| Formula | Symmetry | Case | Method | Remark | Vacuum work function [eV] |
|---|---|---|---|---|---|
| Hf$_3$InTi$_2$ | #65 | (010)-oriented surface, 6.6 Å film | r2SCAN+SOC | - | 3.88 |
| Au$_4$CaPd$_2$ | #139 | (101)-oriented surface, 12.7 Å film | HSE06 | - | 4.82 |
| Cr$_2$MoN$_4$V | #187 | (11-20)-oriented surface, 5.5 Å film | HSE06 | - | 4.22 |
| CoCu$_4$Ni | #8 | (010)-oriented surface, 4.9 Å film | LDA | - | 4.49 |
| FeRuSi | #63 | (100)-oriented surface, 3.8 Å film | HSE06 | doubtful | 5.18 |
| BNi$_3$ | #63 | (100)-oriented surface, 6.8 Å film | r²SCAN | - | 4.79 |
| Pd8In | I4/mmm | (110) surface, 17.6 Å film | BEEF-vdW | - | 5.23 |
| GaPu$_3$ | #221 | (311)-oriented surface, 6.7 Å film | r²SCAN | not the ground state | 2.82 |
| CoGe$_2$Ti | #129 | (100)-oriented surface, 3.7 Å film | HSE06 | doubtful | 4.61 |
| CaCu$_4$P$_2$ | #136 | (001)-oriented surface, 5.6 Å film | HSE06 | doubtful: this k-mesh is coarse for a metal | 4.35 |
| IrLi$_4$O$_5$ | #87 | (110)-oriented surface, 9.4 Å film | GGA-PBEsol | - | 4.59 |
| CuMgRhSn | #216 | (110)-oriented surface, 4.4 Å film | r²SCAN | - | 3.73 |
| Zr4Se3Te5 | Pm | sheet, 2 layers | rVV10 | - | 5.01 |
| CeCu2Si2 | - | (100)-oriented film, about 8 Å thick, with La for the outermost Ce | HSE06 | - | 3.83 |
| HgI$_2$ | - | In substituting for Hg ($\mathrm{In_{Hg}}$) in a sheet, 1 in 8 | BEEF-vdW | - | 4.98 |
| MgMnPtRh | - | thin film exposing the (110) face, about 9 Å thick, with Li for the outermost Mg | r²SCAN | - | 4.28 |
| Al$_3$Cu$_4$ | #160 | (11-20)-oriented surface, 6.8 Å film | HISS | - | 4.34 |
| Pt$_2$Sc$_3$ | - | thin film exposing the (10-10) face, about 12 Å thick, with Ag for the outermost Pt | r²SCAN | - | 3.80 |
| MgPd2 | Pnma | (001) surface, 8.1 Å film | MGGAC | - | 4.08 |
| Ga$_2$Gd | #191 | (11-20)-oriented surface, 6.3 Å film | HSE06 | - | 4.25 |
| InNi$_2$Np$_2$ | #127 | (100)-oriented surface, 3.5 Å film | r²SCAN | not the ground state | 2.69 |
| AuCaPtSr | - | thin film exposing the (110) face, about 8 Å thick | HSE06 | - | 2.75 |
| InPtRhSc | #119 | (100)-oriented surface, 8.5 Å film | r²SCAN | - | 4.01 |
| LaMg$_2$Zn$_2$ | #139 | (100)-oriented surface, 6.5 Å film | LDA | - | 3.48 |